Simulation summary

- beta-calcium metasilicate (P-1), calcium-site scandium (Sc_Ca): the study of a defect in HSE06 (with r2SCAN's lattice and size correction) defect's donor level by HSE06, below the conduction-band bottom 0.71 eV, defect's acceptor level by HSE06, above the valence-band top 6.54 eV, defect's deepest level by HSE06, from the nearer band edge 0.71 eV
- Lu3Ga5O12 (Ia-3d), Nb on Ga's site: the study of a defect in HSE06 (with r2SCAN's lattice and size correction) defect's donor level by HSE06, below the conduction-band bottom 0.80 eV, defect's deepest level by HSE06, from the nearer band edge 1.75 eV
- Cu2Ga2Te3S (C2), interstitial F: the study of a defect in HSE06 (with r2SCAN+rVV10's lattice and size correction) defect's donor level by HSE06, below the conduction-band bottom 1.47 eV, defect's acceptor level by HSE06, above the valence-band top 0.09 eV, defect's deepest level by HSE06, from the nearer band edge 0.09 eV
- Mg2InSbN4 (Pmn21), antimony-site manganese (Mn_Sb): the study of a defect in HSE06 (with r2SCAN's lattice and size correction) defect's donor level by HSE06, below the conduction-band bottom 1.61 eV, defect's deepest level by HSE06, from the nearer band edge 0.66 eV